Computed values

| crystal | space group | case | functional | remark | result | experiment |
|---|---|---|---|---|---|---|
| Pb2ScNbO6 | P4/mmm | - | PBEsol | without LO-TO splitting | highest zone-center phonon frequency 747 cm⁻¹ | - |
| trigonal Sc2InAl3N6 | P3m1 | - | PET-MAD-S 1.6 (machine-learned potential) | - | lowest optical phonon at the zone centre (negative if imaginary) 98.28 cm⁻¹; mean lattice thermal conductivity at 300 K 9.318 W/(m K); lattice thermal conductivity across the c axis at 300 K 9.797 W/(m K); lattice thermal conductivity along the c axis at 300 K 8.360 W/(m K); mean lattice thermal conductivity at 300 K with a single isotope of each element 9.328 W/(m K) | - |
| AlSbO4 | P2/c | - | r2SCAN | - | volume 10 Å³ per atom | - |
| orthorhombic PbSi3CGe3 | Pmm2 | under biaxial strain of +3.6% in the (100) plane, other dimensions fixed | r2SCAN | - | lowest optical phonon at the zone centre (negative if imaginary) 77.47 cm⁻¹ | - |
| trigonal In2PSb | P3m1 | - | PBEsol | - | shear modulus (Hill average) 22.97 GPa; Young's modulus (Hill average) 59.98 GPa; elastic constant C11 82.75 GPa; elastic constant C12 39.25 GPa; elastic constant C13 29.24 GPa; elastic constant C33 102.8 GPa | - |
| tetragonal Ti2WCu | P4/mmm | - | PBEsol | - | formation energy -0.1 eV per atom | - |
| zinc-blende aluminum phosphide | F-43m | - | LDA | - | calculated smallest direct gap 3.221 eV | smallest direct gap 3.6 eV (298 K) |
| TiMo7 | P4/mmm | - | r2SCAN+rVV10 | - | density of states within about 0.2 eV of the Fermi level 0.489 states/eV per atom | - |
| tetragonal FeCo2Sb | I4/mmm | - | PBEsol | - | lowest optical phonon at the zone centre (negative if imaginary) 138.8 cm⁻¹ | - |
| Co5Ir | C2/m | - | MACE-MPA-0 (machine-learned potential) | - | volume 12 Å³ per atom | - |
| tetragonal CaZnSi | P4/nmm | - | AM05 | - | density of states within about 0.2 eV of the Fermi level 0.179 states/eV per atom | - |
| trigonal GaAl3AsBi3 | P3m1 | - | HISS+SOC | - | volume 29 Å³ per atom | - |
| tetragonal Cs2CdO2 | I4/mmm | - | TM | - | hole mass (harmonic mean over directions) 1.980 m_e | - |
| tetragonal BaGaSi | P4/nmm | - | PBEsol | - | density of states within about 0.4 eV of the Fermi level 0.496 states/eV per atom; highest zone-centre vibration of the computed cell 268.3 cm⁻¹ | - |
| Ge3Sn3C2 | R3m | - | BEEF-vdW | - | density of states within about 0.2 eV of the Fermi level 0.206 states/eV per atom | - |
| monoclinic Mg4TaNbN6 | Cm | - | PBEsol | - | mean electron effective mass 0.93 electron masses | - |
| monoclinic Sr3In2As4 | C2/m | - | r2SCAN+D3(BJ) | - | hole mass (harmonic mean over directions) 0.419 m_e | - |
| ScIr2Ga | Fm-3m | +2% biaxial strain in the (110) plane | SCAN+rVV10 | - | density of states within about 0.2 eV of the Fermi level 0.117 states/eV per atom; energy relative to the unstrained cell 14.11 meV/atom; mean in-plane stress, positive in tension 7.591 GPa | - |
| rock-salt indium nitride | - | - | BLYP | - | density of states within about 0.4 eV of the Fermi level 0.190 states/eV per atom | - |
| rhombohedral barium hexafluoroplatinate | R-3m | - | LDA | without LO-TO splitting | highest zone-center phonon frequency 627 cm⁻¹ | - |
| tetragonal Ni2ScGe2 | I4/mmm | - | HSE06 | - | calculated band gap 0.0 eV | - |
| monoclinic Cu3Sn4 | C2/m | - | LDA | - | volume 19 Å³ per atom | - |
| cubic Mg4ZnCd3Al4 | P-43m | - | r2SCAN+SOC | - | density of states within about 0.4 eV of the Fermi level 0.345 states/eV per atom | - |
| cubic SrCa3O4 | Pm-3m | (001) in-plane biaxial strain of +1% | LDA | - | calculated smallest direct gap 3.128 eV | - |